Relaxed structures from a DFT study of Ga on Hf's site near the interface of amorphous HfO2 on amorphous InGaZn4O7

They can include metastable forms and reference structures, such as a clean host or a free molecule. Learned potentials proposed many of the starting structures, and made any amorphous part.

A periodic cell (Ga23Hf79In22O314Zn88, charge -1), relaxed in HSE06:
526
Lattice="11 11 0 -11 11 0 0 0 26.5684" pbc="T T T"
O -6.613 8.583 0.122
O 4.383 8.585 0.127
O -0.056 7.097 0.549
O -0.068 18.091 0.551
O 2.923 6.471 0.654
O 2.931 17.457 0.652
In 1.484 2.508 0.801
In 1.462 13.501 0.814
O -4.232 8.95 0.918
O 6.761 8.944 0.908
O -1.287 9.483 0.888
O -1.294 20.483 0.889
Zn 0.159 10.775 1.033
Zn 0.149 21.777 1.046
Zn -3.668 7.081 1.1
Zn -3.662 18.081 1.106
O -4.843 5.525 1.314
O -4.846 16.532 1.322
O 1.28 4.457 1.434
Zn -8.151 8.357 1.418
Zn 2.849 8.357 1.432
Zn -5.088 12.762 1.391
Zn 5.889 12.761 1.401
O 1.274 15.456 1.448
O 1.848 9.948 1.518
O -9.151 9.95 1.5
O -5.849 10.954 1.509
O 5.144 10.95 1.5
In -3.016 10.491 1.567
In 7.969 10.49 1.553
O -0.126 1.579 2.002
Zn 4.415 6.046 1.966
O -0.137 12.577 2.009
Zn 4.414 17.025 1.964
Zn -7.688 11.059 2.149
Zn -0.831 7.915 2.173
Zn 3.309 11.061 2.157
Zn -0.836 18.913 2.182
O -3.173 12.409 2.297
O 7.826 12.417 2.257
O -8.368 12.872 2.436
Zn -5.474 9.146 2.498
Zn 5.527 9.136 2.487
O 2.617 12.872 2.452
O -5.571 14.185 2.585
O 5.404 14.198 2.579
Ga -1.693 2.346 2.74
O -2.11 4.106 2.678
Zn -4.089 4.347 2.692
O -2.111 15.113 2.702
Zn -4.089 15.362 2.709
O -2.57 7.23 2.775
Ga -1.696 13.353 2.759
O -2.573 18.232 2.787
O -6.779 7.806 2.868
O 4.22 7.808 2.893
Zn 1.488 5.172 3.17
Zn 1.476 16.16 3.189
O 3.465 5.411 3.599
O -3.967 9.948 3.578
O 7.036 9.948 3.565
O 3.457 16.416 3.611
Zn 0.995 1.851 3.688
O 0.123 6.498 3.653
Zn 0.987 12.85 3.703
In -7.251 14.209 3.704
In 3.738 14.2 3.72
O 0.123 17.49 3.673
O -0.75 9.163 3.924
O -0.728 20.156 3.91
O -7.021 10.598 4.016
O 3.958 10.611 4.022
In -1.955 5.691 4.106
In -1.962 16.705 4.132
O 1.736 3.525 4.405
Zn -2.791 8.654 4.393
Zn 8.217 8.683 4.431
Zn -5.222 11.243 4.393
Zn 5.766 11.189 4.413
O 1.733 14.528 4.436
O -1.033 1.877 4.481
O -1.032 12.886 4.499
O -3.911 4.881 4.61
Ga 3.606 7.035 4.626
O 2.183 8.362 4.593
O -3.919 15.897 4.629
Ga 3.622 18.054 4.591
O 2.191 19.356 4.598
Zn -0.863 10.946 4.711
Zn 10.163 10.938 4.693
Ga 0.402 7.946 4.768
Ga 0.406 18.941 4.779
O -5.982 13.097 5.039
O 5.023 13.076 5.034
O -9.729 11.311 5.093
O 1.257 11.31 5.104
Ga -8.266 10.04 5.173
Ga 2.721 10.04 5.176
Zn -4.63 14.383 5.511
Zn 6.366 14.37 5.484
O -2.716 7.191 5.655
O -5.947 7.403 5.692
O 5.032 7.396 5.745
O -2.723 18.206 5.68
O -0.954 4.961 5.842
Zn 1.052 4.686 5.871
Zn 1.047 15.697 5.908
O -0.96 15.976 5.871
Zn -1.429 3.061 6.073
Zn -4.475 6.153 6.067
O -2.099 10.449 6.113
O 8.906 10.413 6.064
Zn -1.429 14.076 6.093
Zn -4.478 17.165 6.093
O 2.382 6.096 6.198
O 2.377 17.103 6.273
O 5.996 10.827 6.409
O -4.988 10.89 6.396
Ga 1.183 1.359 6.645
O 0.089 7.946 6.577
O 0.086 18.949 6.583
Zn -5.636 9.009 6.735
Ga 1.178 12.361 6.653
O 7.772 13.422 6.707
O -3.225 13.453 6.736
Zn 4.67 12.317 6.76
Zn -6.323 12.362 6.78
O 0.472 3.01 6.912
Zn 5.295 8.953 6.89
O -7.695 9.513 6.884
O 3.267 9.508 6.895
Ga 7.693 11.504 6.898
Ga -3.305 11.551 6.933
O 0.465 14.009 6.936
O -5.655 15.522 6.896
O 5.363 15.53 6.885
In -1.534 6.574 7.301
Zn -0.81 9.595 7.342
In -1.549 17.592 7.342
O -8.145 12.141 7.381
O 2.852 12.135 7.384
Zn -0.821 20.598 7.359
Zn 3.707 5.361 7.462
Zn 1.999 7.706 7.536
Zn 3.712 16.327 7.48
Zn 1.99 18.696 7.555
O 0.104 0.332 7.728
O 0.095 11.333 7.732
O -3.363 5.548 7.972
O -3.416 16.614 8.017
O -4.653 8.375 8.344
In 6.586 14.679 8.416
Ga -8.31 10.499 8.465
Ga 2.673 10.49 8.484
O 5.239 13.047 8.492
O -5.77 13.085 8.528
In -4.457 14.758 8.47
O 6.205 8.384 8.577
Zn 0.648 3.908 8.706
O -0.337 5.58 8.718
O -1.633 8.425 8.717
O -3.285 11.313 8.749
O 7.764 11.256 8.691
Zn 0.634 14.907 8.733
O -0.363 16.565 8.746
O -1.623 19.428 8.728
O 3.451 6.911 8.756
O 1.469 20.149 8.839
O 2.602 4.191 8.924
O 1.452 9.138 8.854
O 2.608 15.182 8.886
O 3.494 17.931 8.857
Zn -7.669 13.418 9.244
Zn 3.337 13.398 9.212
Ga 0.282 0.949 9.467
Zn -6.353 8.385 9.452
Zn 5.817 11.509 9.491
Ga 0.264 11.953 9.467
In -4.241 6.475 9.598
O -6.757 10.301 9.565
O 4.207 10.29 9.6
Zn -5.202 11.57 9.562
Zn 4.51 8.34 9.737
In -4.249 17.547 9.694
In -3.311 9.379 9.782
O -8.901 11.834 9.824
O 2.07 11.837 9.815
O -0.246 2.626 9.857
In 7.746 9.382 9.871
O -0.273 13.62 9.885
O 5.357 15.93 10.004
O -5.662 15.999 10.06
In -0.125 8.954 10.232
In -0.063 19.997 10.292
In 3.283 5.606 10.426
O -0.856 10.9 10.412
Zn 8.363 12.396 10.397
Zn -2.753 12.456 10.433
O -3.656 14.213 10.436
O 7.395 14.159 10.378
In 3.303 16.525 10.436
Ga -0.707 5.935 10.455
O 10.144 10.959 10.454
Ga -0.705 16.959 10.486
O -4.908 8.009 10.838
O -2.554 6.12 10.868
O -2.536 17.147 10.899
O 0.521 7.177 11.011
O 6.968 11.094 10.994
O 0.606 18.147 10.97
O -4.06 11.04 11.088
O -6.941 13.221 11.107
O 4.041 13.202 11.068
O 6.42 8.013 11.162
Zn 5.593 14.399 11.356
Zn -5.44 14.49 11.431
O 3.818 7.46 11.486
O -2.088 8.893 11.466
In -7.566 11.074 11.505
In 3.404 11.113 11.508
O -1.895 19.86 11.455
Zn -2.531 4.263 11.642
O -0.511 4.591 11.721
Zn -2.574 15.352 11.698
Zn -0.199 2.634 11.829
O -0.56 15.605 11.765
O -9.26 9.862 11.867
Zn -0.22 13.677 11.85
O 1.677 9.968 11.959
Zn 2.085 8.092 12.081
O 2.288 15.657 12.081
O 3.751 17.932 12.054
Zn 2.099 18.992 12.056
O 2.433 4.803 12.181
Zn -1.659 10.675 12.211
O -1.939 12.69 12.286
O 9.1 12.725 12.3
Zn 9.296 10.608 12.369
Zn 2.749 2.77 12.465
Zn -2.725 7.392 12.504
Ga -5.813 8.004 12.548
O -6.235 9.787 12.518
O 4.877 10.016 12.544
Zn 2.732 13.746 12.494
Zn -2.816 18.536 12.538
Ga 5.158 8.19 12.694
Zn -4.627 10.851 12.938
Zn 6.432 11.089 12.855
O 1.052 1.886 13.113
Zn 0.574 5.554 13.062
O 5.14 15.114 13.136
Zn 0.572 16.547 13.081
O 0.966 12.912 13.186
O -5.81 15.218 13.223
O -4.468 7.084 13.431
Zn -9.801 10.871 13.536
O -7.25 11.957 13.482
O 3.664 12.081 13.479
O -2.782 4.199 13.579
O 1.351 7.268 13.643
Zn 1.013 10.922 13.576
O -2.857 15.205 13.619
Zn 3.521 16.244 13.559
O 1.399 18.259 13.688
O -1.476 6.718 13.85
O 6.521 7.379 13.768
O -0.824 10.079 13.842
O 7.833 10.169 13.75
O -4.488 12.693 13.754
O 6.544 12.84 13.767
Zn 3.503 5.074 13.854
Ga -2.772 13.365 13.851
Ga 8.312 13.362 13.878
O -1.52 17.716 13.873
O -0.527 21.054 13.862
Zn -4.505 5.121 14.018
Zn -4.53 16.288 14.136
Zn -0.329 8.215 14.243
O 4.031 8.372 14.273
O -3.846 9.671 14.3
Zn -0.299 19.164 14.308
O 2.979 3.212 14.441
O 2.976 14.33 14.466
Zn -6.887 10.339 14.649
Zn 3.95 10.39 14.566
O -0.021 4.4 14.665
O -6.483 8.35 14.706
Hf -6.168 13.273 14.748
Hf 4.818 13.346 14.687
O -0.026 15.419 14.71
O -8.836 9.978 15.029
Hf 1.124 2.819 15.099
O 1.996 10.104 15.069
O -1.778 12.55 15.144
Hf 1.152 13.879 15.12
O -1.596 1.661 15.186
Hf -1.715 5.346 15.349
Hf 8.982 10.485 15.335
Hf 2.447 7.821 15.352
Hf -2.265 10.408 15.384
Hf -1.724 16.357 15.389
O 3.169 16.938 15.359
Hf 2.536 18.851 15.355
O 3.031 5.907 15.523
Hf -4.492 7.92 15.513
O -3.722 5.976 15.639
Ga 6.909 7.844 15.634
O -3.727 17.006 15.786
O 0.523 7.92 16.032
O 4.832 11.737 15.971
O -5.835 14.802 16.032
O 5.205 14.882 15.985
O -2.38 19.502 15.97
O -2.536 8.409 16.099
O -6.196 11.744 16.066
O 0.652 18.752 16.096
O 0.874 1.264 16.225
O -2.764 3.827 16.241
O 0.709 12.383 16.297
O -2.774 14.825 16.253
O 7.636 11.467 16.512
O -0.741 10.069 16.605
O -0.522 20.987 16.577
O -3.416 11.472 16.653
O 1.899 3.553 16.839
O 5.905 8.922 16.76
O 1.963 14.582 16.874
O -5.677 6.548 17.008
O -5.117 9.11 17.034
Hf -9.565 10.415 17.028
Hf 1.279 10.44 16.998
O 2.902 8.756 17.128
Hf 3.525 15.855 17.05
O -1.203 6.069 17.161
O 5.175 6.263 17.164
O -8.098 8.789 17.18
Hf -2.178 13.118 17.211
Hf 8.8 13.131 17.245
O -1.231 17.086 17.198
Hf 3.467 4.833 17.275
Hf -4.353 4.735 17.391
Hf -0.922 8.086 17.421
Hf -4.406 15.669 17.433
Hf -0.778 19.074 17.47
Hf 5.926 11.048 17.575
Hf -5.13 11.088 17.739
O -0.74 3.522 18.071
Hf 4.507 7.889 18.07
O -0.725 14.534 18.055
Hf -6.53 7.943 18.192
O -0.846 1.002 18.316
O -8.834 11.72 18.32
O 2.127 11.7 18.259
O -3.709 13.788 18.331
O 7.27 13.87 18.31
Hf 0.985 2.302 18.383
O -0.886 12.021 18.392
Hf 0.978 13.314 18.396
O 3.011 17.271 18.388
O 2.969 6.316 18.539
O 4.905 15.256 18.469
O 0.395 9.331 18.587
O -6.102 15.131 18.552
O 0.44 20.386 18.647
O -3.315 5.842 18.774
O 4.843 9.841 18.821
O -3.355 16.802 18.802
O -2.221 8.646 18.944
O -2.222 19.651 18.881
O -6.293 9.875 18.978
O 7.486 11.273 18.98
O -3.58 11.192 19.128
O 5.114 12.462 19.125
Hf -1.424 5.128 19.207
Hf -1.458 16.107 19.203
O 2.309 3.798 19.27
O -5.889 12.46 19.275
O 2.278 14.759 19.334
O 0.32 17.867 19.34
O 0.283 6.806 19.396
Hf -1.695 10.606 19.609
Hf 9.337 10.605 19.581
O -5.378 7.418 19.837
O 5.593 7.439 19.806
Hf 4.166 14.189 20.032
Hf -6.848 14.177 20.143
Hf 1.837 16.637 20.121
Hf 1.799 5.616 20.212
Hf -3.344 7.655 20.297
Hf 7.646 7.668 20.257
Hf 7.183 12.97 20.3
O -2.359 3.619 20.372
Hf 1.024 8.703 20.376
Hf 4.347 10.912 20.436
Hf -3.817 12.958 20.364
O -2.345 14.602 20.382
Hf 1.063 19.729 20.42
O 0.615 1.969 20.454
O 0.633 12.95 20.462
O 2.402 10.217 20.552
O -8.607 10.261 20.649
Hf -6.659 10.929 20.596
O -0.072 15.676 20.728
O 2.721 18.538 20.721
O -0.081 4.642 20.759
O 8.952 12.111 20.842
O 2.613 7.509 20.911
O -2.045 12.096 20.906
O -2.029 17.396 20.933
O -2.037 6.367 20.962
O -0.144 10.281 21.029
O -0.154 21.298 21.047
O 3.355 12.591 21.122
O -5.119 14.392 21.132
O 5.865 14.381 21.084
O -7.667 12.62 21.227
O 3.587 15.984 21.201
O 3.547 4.932 21.282
O -2.666 9.476 21.32
O 8.323 9.491 21.261
O 6.12 11.478 21.367
Hf -0.969 2.717 21.52
O -4.869 11.489 21.491
Hf -0.937 13.702 21.516
Hf -6.316 7.323 21.678
Hf 4.682 7.324 21.664
O 4.709 9.401 21.804
Hf -9.452 11.721 21.815
Hf 1.59 11.675 21.775
O -6.277 9.386 21.901
O -0.063 7.917 22.07
O 6.702 7.953 22.137
O -0.061 18.923 22.074
O -4.291 7.923 22.166
O 1.39 16.875 22.33
O 1.356 5.809 22.398
Hf -0.825 5.865 22.521
Hf -0.808 16.86 22.471
O 5.772 5.859 22.641
O -5.265 5.842 22.669
Hf -4.392 9.979 22.714
Hf 6.564 10.008 22.664
O -3.217 13.485 22.691
O 7.788 13.472 22.66
O -0.195 1.107 22.928
O 1.661 3.124 22.888
Hf -1.098 9.814 22.855
O -0.141 12.122 22.908
O 1.738 14.204 22.92
Hf -1.116 20.82 22.856
O -9.465 9.666 23.024
O 1.544 9.691 22.986
Hf -4.488 15.03 22.998
Hf 6.512 15.015 22.96
Hf 2.949 15.63 23.134
O -0.742 3.884 23.193
Hf 2.88 4.54 23.194
O -0.701 14.89 23.169
O 3.621 7.277 23.394
Hf 1.593 7.657 23.387
O 3.573 18.253 23.381
O -2.738 5.444 23.464
O 8.258 10.829 23.536
O -2.719 16.446 23.458
Hf 1.541 18.652 23.454
O -2.713 10.826 23.58
O -6.404 14.425 23.633
O 4.609 14.434 23.617
O 2.368 11.94 23.74
O -2.147 8.203 23.775
O -8.641 11.917 23.772
O -2.154 19.214 23.771
Hf -3.901 7.037 24.106
Hf -3.9 18.052 24.078
O 5.709 11.559 24.204
O -5.285 11.556 24.265
Hf 0.48 2.415 24.474
O -0.016 6.706 24.485
O -4.924 8.86 24.509
O 6.052 8.866 24.477
Hf 0.533 13.435 24.45
O -0.038 17.692 24.49
Hf -3.247 12.468 24.632
Hf 7.726 12.456 24.614
O -0.257 9.68 24.77
Hf -6.949 12.812 24.849
Hf 4.042 12.831 24.828
O -0.271 20.678 24.778
Zn -1.896 4.084 24.9
O 2.471 5.641 24.863
Zn -1.87 15.092 24.876
O 2.454 16.64 24.854
Hf -9.193 10.39 24.991
Hf 1.813 10.396 24.96
O -3.837 14.534 24.992
O 7.151 14.528 24.959
O -1.492 2.051 25.109
O -1.459 13.064 25.079
O 2.14 8.384 25.227
O -5.412 6.09 25.27
O 5.596 6.086 25.251
O 2.127 19.374 25.276
O 2.366 2.9 25.505
Hf -7.104 7.125 25.473
Hf 3.905 7.128 25.469
O 2.384 13.874 25.549
Hf -1.143 8.071 25.634
Hf -1.162 19.071 25.644
O -0.035 4.082 25.715
O 3.647 10.979 25.73
O -0.016 15.076 25.714
O -7.36 10.978 25.766
O -2.81 6.983 25.914
O -2.828 17.994 25.906
O 0.815 0.87 26.045
Hf 5.543 10.146 26.041
O 0.823 11.86 26.033
Hf -5.447 10.153 26.063
O -3.737 11.381 26.328
O 7.254 11.352 26.293
Zn -5.117 15.371 26.27
Zn 5.882 15.36 26.258
Hf 1.07 5.63 26.369
O -5.954 13.585 26.382
O 5.075 13.566 26.361
Hf 1.07 16.623 26.38
